Simulation summary

Within HSE12s, tetragonal Nb2Co5NiAl4 [I4/mmm] is found to have a mean density of states in a window of roughly ±0.4 eV centred on EF of 0.291 states/eV per atom.

Within DFT-r2SCAN, NbMo11 [Immm] is found to have a mean density of states in a window of roughly ±0.4 eV centred on EF of 0.548 states/eV per atom.